Fe3Al (Fm-3m) (+2% biaxial strain in the (001) plane) was studied in LDA (remark: doubtful), where its energy relative to the unstrained cell equals 6.022 meV/atom and its mean in-plane stress, positive in tension equals 3.730 GPa.
AgCuIn₂S₂Te₂ (C2, No. 5) was studied in HSE06, where its energy of formation equals -0.5 eV per atom.